Calculated properties

crystal & space group & theory & result \\
\hline
intermetallic Co$_4$Al$_{13}$ & C2/m & DFT-r2SCAN & ρλ figure of merit along the worst transport axis 36.3 ×10⁻¹⁶ Ω m² \\
intermetallic Nd$_4$Mg$_3$Co$_2$ & P2/m & DFT-r2SCAN & ρλ figure of merit along the worst transport axis 36.4 ×10⁻¹⁶ Ω m² \\
Co$_{2}$CeP$_{2}$ & #139 & DFT-r2SCAN & ρλ figure of merit along the worst transport axis 223 ×10⁻¹⁶ Ω m² \\
TiNb4Al & P21/m & DFT-r2SCAN & ρλ figure of merit along the worst transport axis 12.9 ×10⁻¹⁶ Ω m² \\
intermetallic Sr$_2$CuIn$_8$ & P4/mmm & DFT-r2SCAN & ρλ figure of merit along the worst transport axis 18.8 ×10⁻¹⁶ Ω m² \\
Au2Bi2Sb & R-3m & r²SCAN+rVV10 & ρλ figure of merit along the worst transport axis 9.06 ×10⁻¹⁶ Ω m² \\
CuGa$_2$Se$_3$S & P1 & DFT-r2SCAN & ρλ figure of merit along the worst transport axis 26.7 ×10⁻¹⁶ Ω m²; spin polarisation of the current -21 % \\
intermetallic Cu$_8$Zn$_3$ & C2/m & DFT-r2SCAN & ρλ figure of merit along the worst transport axis 8.43 ×10⁻¹⁶ Ω m² \\